Simulation summary

* Mo1 Na1 O3 [R-3c, No. 167], starting from the R3c structure: PBEsol (remark: doubtful) energy relative to the R-3c structure 0.02 meV/atom
* indium fluoride [R-3c, No. 167], initial space group R32: LAK (remark: doubtful: it includes the strain energy of another functional's geometry) energy relative to the R-3c structure -0.03 meV/atom
* Cu1 Nb1 O3 [R-3, No. 148]: PBEsol energy relative to the R-3c structure 24.34 meV/atom
* lithium niobate [C2/m, No. 12]: WC (remark: doubtful: it includes the strain energy of another functional's geometry) energy relative to the R-3c structure 19.19 meV/atom
* cubic perovskite yttrium orthoaluminate: MS2 (remark: doubtful: it includes the strain energy of another functional's geometry) energy relative to the R-3c structure 102.2 meV/atom
* lanthanum gallate [Pm-3m, No. 221]: PBE (remark: doubtful: it includes the strain energy of another functional's geometry) energy relative to the R-3c structure 57.18 meV/atom
* Rh2O3(II)-type indium oxide: PBEsol energy relative to the R-3c structure 14.30 meV/atom
* lithium bismuthate [C2/m, No. 12]: MACE-MPA-0 (machine-learned potential) energy relative to the R-3c structure 12.46 meV/atom